We ran r2SCAN+rVV10 on single Ni atom on unsupported 1H-phase MoS2 monolayer with a pore left by removing one Mo and its full shell of six S (where it lands, in a periodic sheet of 74 atoms) and found that its E_HOMO vs. vacuum level on the side with the atom is -5.86 eV and its energy of the lowest unoccupied state referenced to the atom-side vacuum level is -5.47 eV.
When an N atom (in C16H41HfN4; bonded to 2 C and Hf; N-C 1.46 Å, N-Hf 2.01 Å) of reacted Hf(NEt2)4 (turned into C16H41HfN4 (with H from the slab, on O)) on amorphous SiO2 with 4.1 OH per nm² (coverage 0.34 per nm²) is calculated with r2SCAN+rVV10 (remark: one small patch, and a learned potential made the glass; the surface is metastable, as it has a lower form; other products may be lower), the height h above the top non-H atom of the adsorbate-free slab is 2.2 Å.
When the reaction Cu* + 2 Cl* + 2 pyridine(g) → Cu vacancy + CuCl2(py)2(g) (py = pyridine) at a top Cu atom (originally bonded to 4 Cl) on (001) facet of CuCl2 (1.67 nm² cell) is calculated with HSE06-D3(BJ)//r2SCAN+rVV10 (remark: not checked against measurements; a lower magnetic state may exist; its electronic state is in doubt), the overall reaction energy per atom removed is 1.37 eV.
When a substitutional Ru impurity in C in Fd-3m, cubic (net spin 1 μB at charge +1 and 0 μB at charge 0) is calculated with hybrid DFT (HSE06) (remark: such energies were too low in their lab check), the vertical emission energy for radiative capture of an electron by the defect in charge state +1 is 5.14 eV, the E_opt (vertical), electron photoionization to the conduction band from charge 0 is 5.26 eV and the vertical photoionisation energy for hole release from charge state +1 is 0.15 eV.
When the reaction Me-amd* → CH3NC(CH3)NCH2* + H* on Al-terminated θ-CuAl2(001) (Me-amd: N,N'-dimethylacetamidinate) is calculated with rev-vdW-DF2, the C–H distance in the transition state, breaking bond is 1.75 Å, the imaginary frequency of the transition state (magnitude, rigid slab) is 521 cm-1, the total net Bader charge of the adsorbed species in the TS geometry is -2.39 e and the ΔZPE‡ (forward) is -0.22 eV.
We ran ωB97M-V//ωB97X-D3(BJ) on the addition channel of the gas-phase WO2Cl2 + N2H4 reaction leading to WO(NH2NH)(OH)Cl2 (remark: not checked against measurements) and found that its Δ‡H at 298 K (singlet PES, referenced to separated reactants) is 37.2 kJ mol⁻¹.
When an O atom (bonded to 1 In, 1 Ga and 1 Zn at 1.79 to 2.05 Å) in amorphous multicomponent oxide with In, Ga and Zn cations in a mole ratio of 2:1:1 (defect-free, quenched sample 2) is calculated with HSE06 on r2SCAN geometries (remark: such values missed their lab check; a learned potential made the glass), the nuclear quadrupole coupling constant C_Q of ¹⁷O is 5.68 MHz.
When the reaction Mo(C6H6)2 → Mo(C6H6)* + C6H6 on amorphous Si3N4 film surface with NH2 and NH site densities of 4.3 and 4.3 nm⁻², respectively (1.16 nm² cell, gas at 10 Pa) is calculated with transition-state theory on r2SCAN+rVV10 (remark: not checked against measurements; its edge-sharing tetrahedra may be unusually reactive; one patch of a glass that a learned potential made; the slab has a lower form), the Arrhenius desorption energy E_des of the gaseous product, T = 250 °C is 0.41 eV, the log10 of the pre-exponential of the product desorption step in s⁻¹ at 250 °C is 15.3 and the log10 of the first-order rate constant for desorption of the gaseous product in s⁻¹ at 250 °C is 11.3.
We ran r2SCAN+rVV10 on Cl-substituted m-HfO2(-111), initially bare, with 5.3 O per nm² removed and 2 Cl added for each (1.31 nm² cell) (remark: a rebuilt layer, which a real surface needn't reach) and found that its total number of ruptured back bonds in the cell is 1.
We ran binary-encounter-Bethe (BEB) theory on Hartree-Fock orbitals with an ωB97M-V threshold on gaseous H3PO3 (name: phosphonic acid) (remark: not checked against measurements) and found that its maximum total electron ionization cross section σ_max is 7.62 Å² and its electron energy at which the ionization cross section peaks is 94 eV.
When gaseous InCl2(dmae) (name: dichloro(2-dimethylaminoethoxo)indium) is calculated with binary-encounter-Bethe (BEB) theory on Hartree-Fock orbitals with an ωB97M-V threshold (remark: not checked against measurements), the electron-impact ionization rate constant (Maxwellian EEDF, Te = 2 eV) is 3.5e-16 m³/s, the electron-impact ionization rate constant (Maxwellian EEDF, Te = 3 eV) is 3.3e-15 m³/s, the electron-impact ionization rate constant (Maxwellian EEDF, Te = 5 eV) is 2.4e-14 m³/s and the electron-impact ionization rate constant (Maxwellian EEDF, Te = 10 eV) is 1.4e-13 m³/s.
We ran DFT (r2SCAN) on layered hexagonal (held flat) Al0.75Sc0.25N with Si on 6.25% of the cation sites and compensating vacancies on 2.08% of the cation sites (stress-free, one quasi-random Al32Sc12Si3N48 cell) (remark: not checked against measurements) and found that its relative energy with respect to the wurtzite phase is 147.0 meV per formula unit.
When the electron-induced dipolar dissociation of gaseous SiCl2Br2 into Br⁻ and SiCl2Br⁺ is calculated with ωB97M-V//ωB97X-D3(BJ) (remark: not checked against measurements), the thermochemical threshold Eth(0 K) is 8.30 eV.
When CH3NCH2 on Mo(321) is calculated with rev-vdW-DF2 (remark: this method missed its lab check on binding energies), the adsorption Gibbs free energy ΔG_ads(T, p) at T = 200 °C and p = 10 Pa, harmonic approximation is -1.36 eV, the adsorption Gibbs free energy ΔG_ads(T, p) at T = 300 °C and p = 10 Pa, harmonic approximation is -1.09 eV and the adsorption Gibbs free energy ΔG_ads(T, p) at T = 400 °C and p = 10 Pa, harmonic approximation is -0.82 eV.
We ran rev-vdW-DF2 on SiI4(ads) → SiI3(ads) + I(ads) on tetragonal MoSi2(112) (Si termination, Si precoverage 7.3 nm⁻²) (1.24 nm² cell) (remark: not checked against measurements; the surface itself rearranges; the layer rearranges into a lower form than its reference; the search may have missed a lower arrangement of the layer) and found that its ΔE of reaction with adsorbates at infinite separation is -1.29 eV.
We ran HSE06 on r2SCAN geometries on an O atom (bonded to 2 In and 1 Ga; 2.90 Å from the defect) at an O vacancy (charge 0; the missing O was bonded to 4 In; nearest metals In at 1.9 Å, In at 2.1 Å, In at 2.2 Å, Ga at 3.3 Å and In at 3.6 Å) in indium gallium oxide (amorphous, 1 In per 2 Ga) (remark: such values missed their lab check; a learned potential made the glass) and found that its nuclear quadrupole coupling constant C_Q of ¹⁷O is 5.29 MHz.
We ran DFT (r2SCAN) on an O atom (of a hydroxyl; neighbours In at 2.20 Å (which has 4 O), In at 2.38 Å (6 O), In at 2.50 Å (5 O); H at 0.982 Å; 0.98 Å from the defect) at interstitial H (charge -1; as a hydroxyl; nearest metals Ga at 2.4 Å, In at 2.6 Å, In at 2.8 Å, Ga at 2.8 Å and In at 2.8 Å) in low-density a-InGaZnO4 (ρ = 5.53 g/cm³) (remark: not checked against measurements; a learned potential made the glass; the structure isn't a minimum in HSE06; metals trap two of the electrons, and in HSE06 such forms are almost never as stable as charge +1; includes a lasting rearrangement of the glass; without the cell's charged background, about 0.2 eV higher per unit of positive charge; with the core hole its sign may differ) and found that its ΔEB(O 1s, initial state) with respect to the pristine-film O average is 0.20 eV and its initial-state contribution to the O 1s binding energy shift, referenced to the same atom with no defect present is 0.15 eV.
When the deposition reaction RuO4 + 4 H2 → Ru + 4 H2O (solid Ru, all other species gaseous) is calculated with ωB97M(2) with measured sublimation enthalpies (remark: the same calculation in ωB97M-V missed its lab check), the ΔH(298 K) of reaction is -7.31 eV.
When Al-site Nb at the energy barrier top for 1/6[11-2] shear on (111) in Al in Fm-3m, cubic is calculated with RPBE on r2SCAN geometries (remark: not checked against measurements; the reference site may not be converged), the segregation energy at the site closest to the fault plane (negative = bound) is 0.042 eV.
When Co on Si's site in CoSi in P213 is calculated with DFT (r2SCAN), the defect relaxation volume (216-site supercell) is 2.5 Å³, the shortest defect–Co distance is 2.35 Å, the distance of the Co defect atom from the centre of its site is 0.06 Å, the net atomic charge of the Co defect atom from Bader analysis is 0.23 e and the on-site magnetic moment of the Co point defect, component along the net moment of the supercell is 1.91 μB.
When ZrO2, tetragonal, S.G. P42/nmc, cation sites 12.5% Gd and 12.5% Nb (stress-free, one quasi-random Zr24Gd4Nb4O64 cell) is calculated with hybrid DFT (HSE06) (remark: not checked against measurements; 4f levels left out), the computed electronic band gap (counting any defect levels) is 4.97 eV.
When H_Se defect in a free-standing 2H-MoSe2 monolayer is calculated with hybrid DFT (HSE06) (remark: such values missed their lab check), the ε(+/0) − Ev is 0.49 eV, the Ec − ε(+/0) is 1.49 eV, the CTL (+1/0) w.r.t. vacuum is -5.23 eV, the ε(0/-) − Ev is 1.34 eV, the Ec − ε(0/-) is 0.63 eV and the CTL (0/-1) w.r.t. vacuum is -4.38 eV.
When the 18 Ga atoms in amorphous multicomponent oxide with In, Ga and Zn cations in a mole ratio of 1:1:2 (defect-free, quenched sample 6) is calculated with HSE06 on r2SCAN geometries (remark: such values missed their lab check; a learned potential made the glass), the site-averaged absolute value of C_Q for ⁷¹Ga (all Ga sites) is 16.8 MHz and the ⁷¹Ga QCC C_Q (mean magnitude over the 16 atoms with oxygen coordination number 4) is 17.4 MHz.
We ran ωB97M-V//ωB97X-D3(BJ) on the gas-phase dissociation GeMe3Br⁻ (in loosely held pieces) → GeMe2Br + CH3⁻ (remark: not checked against measurements; the ion is at best metastable; a dipole-bound anion wouldn't show in this basis) and found that its dissociation energy at 0 K is 3.17 eV.
We ran DFT-PBEsol on Pt transport along the Σ9 (221) symmetric [1-10]-tilt grain boundary in face-centered cubic Cu (remark: the same calculation in r2SCAN missed its lab check) and found that its energy of Pt in the substitutional position above its ground-state configuration there is 0.00 eV, its energy of the Pt–vacancy pair on the Cu lattice sites above the Pt ground-state configuration there is 0.47 eV and its E(Pt interstitial or interstitialcy) − E(most stable Pt state there) is 0.97 eV.
When the gas-phase reaction Ta(iPr)Cl4 → TaHCl4 + propene is calculated with ωB97M(2)//PBE0-D3(BJ) (remark: not checked against measurements; the saddle lies below the separated products), the one-step activation enthalpy at 298 K is 96.8 kJ mol⁻¹.
We ran r2SCAN+rVV10//rev-vdW-DF2 on CH4(ads) on NbSi2(10-12) with Si termination (remark: the same calculation in rev-vdW-DF2 missed its lab check on binding energies) and found that its adsorption Gibbs free energy ΔG_ads(T, p) at T = 200 °C and p = 10 Pa, harmonic approximation is 0.67 eV, its adsorption Gibbs free energy ΔG_ads(T, p) at T = 300 °C and p = 10 Pa, harmonic approximation is 0.82 eV and its adsorption Gibbs free energy ΔG_ads(T, p) at T = 400 °C and p = 10 Pa, harmonic approximation is 0.97 eV.
When the reaction Al-O + H2O → Al-OH + H-O of one molecule with one Al-O bond in Al3O3N in non-crystalline form (at one 1.74 Å bond picked for a low transition state, with the attacked Al bonded to 3 O and 1 N, and the leaving O to 3 Al at angles of 117° and 126° to the bond) is calculated with transition-state theory on r2SCAN+rVV10 (remark: not checked against measurements; a learned potential made the glass; other bonds change too; may be several orders of magnitude too high; the search is unsure in glasses with a metal; the attacked bond doesn't fully break; no tunnelling or back reaction), the log10(r/s⁻¹) for the per-bond rate r at 25 °C and an equilibrium gas pressure of 1 bar is 0.3.
When an isolated Tc⁰–Tl⁰ atom pair (lowest electronic state found, head-on collision, by centre-of-mass energy) is calculated with scalar-relativistic r2SCAN (remark: not checked against measurements), the minimum internuclear distance at a collision energy of 300 eV is 0.988 Å, the minimum internuclear distance at a collision energy of 1000 eV is 0.744 Å and the minimum internuclear distance at a collision energy of 3000 eV is 0.544 Å.
We ran transition-state theory on RPBE with r2SCAN+rVV10's prefactor on a single Rh adatom at a close-packed step on vicinal Ir(100) (remark: the same calculation in r2SCAN+rVV10 missed its lab check on barriers) and found that its Γ_edge per path for hops along the step foot at 25 °C is 0.093 s⁻¹, its Γ_edge per path for hops along the step foot at 100 °C is 54 s⁻¹, its Γ_edge per path for hops along the step foot at 250 °C is 78000 s⁻¹ and its Γ_edge per path for hops along the step foot at 400 °C is 4.4e+06 s⁻¹.
We ran DFT-PBEsol on the anatase polymorph of TiO2 doped substitutionally with 1 B (for Ti) and interstitially with 1 H per 8 formula units (lowest arrangement found, stress-free, space group P1, the ideal anatase cell's axes a ≤ b) (remark: not checked against measurements; includes local shifts around the defects) and found that its average a-axis polar displacement of titanium atoms is 0.011 Å, its average b-axis polar displacement of titanium atoms is 0.007 Å and its average polar displacement of Ti along c is 0.038 Å.
When gaseous CHF=CH (name: 2-fluorovinyl radical) is calculated with B2GP-PLYP-D3(BJ)//ωB97X-D3(BJ) (remark: not checked against measurements), the IP_vert is 10.63 eV, the IP_ad (cation rearranges during geometry optimization) is 8.65 eV, the VEA is 0.92 eV and the negative-ion vertical detachment energy is 2.15 eV.